{"formula": "fluorite-type AuGa₂", "xc": "vdW-DF2", "single-crystal elastic constant C33 [GPa]": 38.9, "single-crystal elastic constant C44 [GPa]": 9.5, "single-crystal elastic constant C66 [GPa]": 9.5}
{"formula": "ZnSnSb₂", "sg": "I4̄2d, no. 122", "xc": "revPBE+D3", "formation energy [eV/atom]": 0.08}